{"compound": "the aqueous cleavage of the W-O bond of WO2(OH)-OWO2OH (a cluster model of WO3) by HF2⁻", "system": "2 further explicit waters, etchant at 1 mol/L, a path on which the metal first binds the new group", "method": "ωB97M-V/SMD//B3LYP-D4", "remark": "this method missed its lab check; the change with temperature is unreliable; rough, as its top isn't a saddle; the metal has fewer neighbors than in many solids, so may react far more easily than its film; the metal may hold too few waters; ωB97M-V's barriers on metals are below measured ones; forms with a further bridge, which can be much lower, were left out", "free energy of activation ΔG_act (80 °C, max. rise from reactants or any prior minimum) [kJ/mol]": 38.2, "log10 of the reaction rate per bond in 1/s from the Eyring equation at 80 °C with 1 M etchant": 7.2}
{"compound": "amorphous Ga2O3", "system": "O atom (bonded to 3 Ga; 3.42 Å from the defect) at an O vacancy with one H 2.5 Å away (charge -1; as H on metal; the missing O was bonded to 3 Ga; the metals nearest to the vacant site are Ga at 1.1 Å, Ga at 1.6 Å, Ga at 2.5 Å, Ga at 3.1 Å and Ga at 3.4 Å)", "method": "LAK on r2SCAN geometries", "remark": "such values missed their lab check; a learned potential made the glass; metals trap two of the electrons", "oxygen-17 quadrupolar coupling C_Q [MHz]": 5.63}
{"compound": "monoclinic hafnium dioxide", "system": "substitutional Nb impurity at the Hf site paired with a substitutional Sc impurity at the Hf site, charge +1, spin 1/2, about C1 symmetry, nucleus: Nb with 7 O at 1.88 to 2.28 Å, part of the defect, 4.27 Å from the atom with the most spin", "method": "HSE06", "remark": "transition-metal guests' couplings missed their lab check", "⁹³Nb isotropic hyperfine coupling constant [MHz]": 0.24, "axial part (A∥ − A_iso)/2 of the niobium-93 hyperfine tensor [MHz]": -0.13}
{"compound": "(100)-oriented Si0.5Ge0.5 with a 2×1 surface whose dimer atoms each carry one F", "system": "etch step (*GeF)(*Si)2SiF + F2(g) → (*Si)2SiF2 + *GeF2 (F2 breaking the Si-Ge dimer bond), at the Si that starts bonded to F at 1.59, Si at 2.35, Si at 2.35 and Ge at 2.47 Å, whose 2.47 Å bond breaks, 1.22 nm² cell", "method": "r2SCAN+rVV10", "remark": "one random arrangement of the alloy", "vibrational zero-point correction to the product energy with respect to the infinitely separated reactants [eV]": 0.07}
{"compound": "three-N-backbonded Ga dangling bond plus SH near the interface between Si3N4 and the polar faces of GaN", "system": "0.6 Å into the GaN from interface 1, the Ga face, (0001), of GaN against Si3N4", "method": "HISS", "remark": "one site in one model; a metastable level in HSE06; a lower structure may be missing; a nearby site is lower; a lower state of another sort isn't counted; the same calculation in HSE06 missed its lab check", "thermodynamic charge transition level ε(+1/0) referenced to the GaN valence band maximum [eV]": 1.04}
{"compound": "α-AlF3(01-12) at its sixfold-coordinated site", "system": "reaction AlH2* + F* + H2(g) → AlH3* + HF(g) at a top Al atom (originally bonded to 6 F), 1.92 nm² cell", "method": "HSE06-D3(BJ)//r2SCAN+rVV10", "remark": "not checked against measurements", "reaction energy of the ligand uptake step [eV]": 2.05}
{"compound": "alpha-gallium(III) nitride", "system": "substitutional Ca impurity at the Ga site paired with a substitutional Mn impurity at the Ga site, charge -1, spin 2, about Cs symmetry, nucleus: Ga with 4 N at 1.94 to 1.95 Å, 3.12 Å from the atom with the most spin, mean of 2 alike", "method": "r2SCAN on HSE06 geometries", "∫(ρ↑ − ρ↓) dV over the atom's Voronoi cell [electrons]": 0.004}
{"compound": "polar Pca2₁ phase of HfO2 with 6.25 cat.% Y and 6.25 cat.% Nb", "system": "(001) film at -2% biaxial strain, one quasi-random Hf28Y2Nb2O64 cell", "method": "r2SCAN+rVV10", "mean polar displacement of the anions from their fluorite sites [Å]": 0.300}